Calculations on Pb4GeSn3 [Cmm2] (+2.4% uniaxial strain along [001]) with GGA-PBEsol (remark: without LO-TO splitting) yield a highest phonon wavenumber at q = 0 (without LO–TO splitting) of 187 cm^-1.